Relaxed structures from a DFT study of CN adsorbed on Al/Co-terminated CoAl(110) precovered with 3.3 I per nm²

They can include metastable forms and reference structures, such as a clean host or a free molecule. Learned potentials proposed many of the starting structures, and made any amorphous part.

A slab (Al32CCo32I3N), relaxed in rev-vdW-DF2 with the first 32 atoms held:
69
Lattice="9.8332 0 0 -3.2777 9.2708 0 0 0 22.5" pbc="T T F"
Al 0 0 6
Co 2.458 0 6
Al 4.917 0 6
Co 7.375 0 6
Co -0.819 2.318 6
Al 1.639 2.318 6
Co 4.097 2.318 6
Al 6.555 2.318 6
Al -1.639 4.635 6
Co 0.819 4.635 6
Al 3.278 4.635 6
Co 5.736 4.635 6
Co -2.458 6.953 6
Al 0 6.953 6
Co 2.458 6.953 6
Al 4.917 6.953 6
Co 0.819 1.159 8.007
Al 3.278 1.159 8.007
Co 5.736 1.159 8.007
Al 8.194 1.159 8.007
Al 0 3.477 8.007
Co 2.458 3.477 8.007
Al 4.917 3.477 8.007
Co 7.375 3.477 8.007
Co -0.819 5.794 8.007
Al 1.639 5.794 8.007
Co 4.097 5.794 8.007
Al 6.555 5.794 8.007
Al -1.639 8.112 8.007
Co 0.819 8.112 8.007
Al 3.278 8.112 8.007
Co 5.736 8.112 8.007
Al -0.001 0.003 10.031
Co 2.468 0.004 10.02
Al 4.916 0.001 10.033
Co 7.372 0.003 10
Co -0.817 2.317 10.01
Al 1.637 2.312 9.997
Co 4.087 2.315 10.016
Al 6.552 2.321 10.009
Co 0.824 4.636 10.005
Al 3.278 4.646 10.016
Co 5.731 4.636 10.002
Al 8.194 4.632 10.039
Al -0.003 6.95 10.001
Co 2.457 6.957 9.998
Al 4.914 6.958 10.006
Co 7.371 6.953 9.996
Co 0.804 1.246 11.989
Co 5.783 1.214 11.982
Co 7.325 3.419 11.999
Co 2.355 3.454 11.982
Al 4.811 3.529 12.043
Al 6.614 5.747 12.046
Co -0.802 5.864 11.985
Co 4.127 5.859 11.977
Co 0.775 8.043 11.972
Co 5.691 8.065 11.984
Al -1.718 8.164 12.036
Al 3.375 1.072 12.121
Al 8.249 1.115 12.063
Al -0.084 3.547 12.088
Al 1.697 5.763 12.063
Al 3.201 8.166 12.051
C 2.059 2.327 13.353
N 2.017 1.21 13.86
I 6.37 2.401 14.228
I 4.936 6.938 14.225
I 0.017 6.95 14.221

A slab (Al32CCo32I3N), relaxed in rev-vdW-DF2 with the first 32 atoms held:
69
Lattice="9.8332 0 0 -3.2777 9.2708 0 0 0 22.5" pbc="T T F"
Al 0 0 6
Co 2.458 0 6
Al 4.917 0 6
Co 7.375 0 6
Co -0.819 2.318 6
Al 1.639 2.318 6
Co 4.097 2.318 6
Al 6.555 2.318 6
Al -1.639 4.635 6
Co 0.819 4.635 6
Al 3.278 4.635 6
Co 5.736 4.635 6
Co -2.458 6.953 6
Al 0 6.953 6
Co 2.458 6.953 6
Al 4.917 6.953 6
Co 0.819 1.159 8.007
Al 3.278 1.159 8.007
Co 5.736 1.159 8.007
Al 8.194 1.159 8.007
Al 0 3.477 8.007
Co 2.458 3.477 8.007
Al 4.917 3.477 8.007
Co 7.375 3.477 8.007
Co -0.819 5.794 8.007
Al 1.639 5.794 8.007
Co 4.097 5.794 8.007
Al 6.555 5.794 8.007
Al -1.639 8.112 8.007
Co 0.819 8.112 8.007
Al 3.278 8.112 8.007
Co 5.736 8.112 8.007
Co 2.46 0 9.999
Co -0.815 2.316 9.997
Al 1.642 2.316 10.009
Co 4.098 2.316 9.999
Al 6.557 2.317 10.004
Al -1.638 4.635 10.039
Co 0.823 4.632 9.997
Al 3.281 4.633 10.025
Co 5.745 4.641 10.021
Co 7.373 6.943 10.021
Al 0.001 6.952 10.004
Co 2.461 6.963 10.015
Al 4.916 6.953 9.971
Al -3.274 9.268 10.025
Al 1.641 9.269 10.038
Co 4.089 9.265 10.015
Co 4.17 5.875 11.943
Co 5.684 8.016 11.943
Al 3.352 1.106 12.048
Al 8.271 1.1 12.032
Co 0.866 1.211 11.99
Co 5.777 1.224 11.985
Co 2.424 3.416 11.99
Co 7.354 3.397 11.984
Al -0.061 3.519 12.048
Al 4.851 3.53 12.041
Al 1.719 5.742 12.032
Co -0.751 5.841 11.984
Co 0.772 8.052 11.986
Al -1.711 8.156 12.041
Al 6.686 5.702 12.185
Al 3.172 8.188 12.168
C 5.404 6.608 13.432
N 4.379 7.333 13.473
I 1.641 2.316 14.231
I 6.548 2.326 14.225
I -0.011 6.957 14.225

A slab (Al32CCo32I3N), relaxed in rev-vdW-DF2 with the first 32 atoms held:
69
Lattice="9.8332 0 0 -3.2777 9.2708 0 0 0 22.5" pbc="T T F"
Al 0 0 6
Co 2.458 0 6
Al 4.917 0 6
Co 7.375 0 6
Co -0.819 2.318 6
Al 1.639 2.318 6
Co 4.097 2.318 6
Al 6.555 2.318 6
Al -1.639 4.635 6
Co 0.819 4.635 6
Al 3.278 4.635 6
Co 5.736 4.635 6
Co -2.458 6.953 6
Al 0 6.953 6
Co 2.458 6.953 6
Al 4.917 6.953 6
Co 0.819 1.159 8.007
Al 3.278 1.159 8.007
Co 5.736 1.159 8.007
Al 8.194 1.159 8.007
Al 0 3.477 8.007
Co 2.458 3.477 8.007
Al 4.917 3.477 8.007
Co 7.375 3.477 8.007
Co -0.819 5.794 8.007
Al 1.639 5.794 8.007
Co 4.097 5.794 8.007
Al 6.555 5.794 8.007
Al -1.639 8.112 8.007
Co 0.819 8.112 8.007
Al 3.278 8.112 8.007
Co 5.736 8.112 8.007
Al 0.005 0.006 10.039
Co 7.385 0.004 9.999
Al 1.638 2.316 10.006
Co 4.101 2.321 9.996
Al 6.556 2.318 10.05
Co 9.008 2.313 9.999
Co 0.822 4.64 9.996
Al 3.276 4.632 10.046
Co 5.73 4.633 10.004
Al 8.191 4.638 10.007
Co 2.458 6.947 10.004
Al 4.912 6.947 9.994
Co -2.458 6.965 9.999
Al 0 6.953 10.05
Co -0.821 9.264 9.999
Al 1.642 9.269 10.007
Co 5.707 1.127 11.998
Co 0.843 1.19 11.999
Al 3.278 1.153 11.995
Co 2.432 3.437 11.994
Al -0.004 3.475 11.994
Co 7.399 3.513 12.001
Co -0.838 5.755 11.998
Co 4.11 5.807 12.014
Al 6.561 5.808 12.005
Co 5.691 8.044 12.007
Co 0.848 8.146 12.001
Al 3.29 8.121 12.005
Al 8.194 1.154 12.091
Al 4.916 3.468 12.086
Al 1.632 5.79 12.086
Al -1.642 8.109 12.091
C 5.019 7.115 13.442
I 1.646 2.329 14.225
I 8.118 4.697 14.226
N 4.445 6.325 14.16
I 1.718 9.222 14.225
